DFT results

formula & space group & functional & result \\
\hline
ordered ScBiSe₂Te₀.₅S₀.₅ & C2/m & r2SCAN+rVV10 & average distance from Bi to its 6 nearest neighbors 2.932 Å; average distance from Sc to its 6 nearest neighbors 2.814 Å \\
La₆SbBi₃As₂ & C2 & PBEsol & average distance from Bi to its 6 nearest neighbors 3.243 Å; average distance from As to its 6 nearest neighbors 3.121 Å \\
Bi₂Ge₂O₇ & C2/m & HSE06 & average distance from Bi to its 6 nearest neighbors 2.360 Å \\